* NH<sub>2</sub>/H-terminated Si(100)-(2×1) (one of each per dimer, all NH<sub>2</sub> on the same side of the dimer row), Cl atom (in Cl3Hf; bonded to Hf; one of 3 alike) of the adsorbed product of the step N-H* + HfCl4 → N-HfCl3* + HCl, adsorbate coverage of 0.85 per nm²: r2SCAN on r2SCAN+rVV10 geometries (remark: the product may have lower forms) Cl Bader charge (ground state) -0.69 e, Bader charge on core-ionised Cl, counting the hole's positive charge 0.02 e, extra electrons in the adsorbate's Bader volumes with the core hole relative to the ground state (overestimate of charge transfer) 0.18, CLS_max − CLS_min for Cl 2p3/2 over like atoms (initial state) 0.37 eV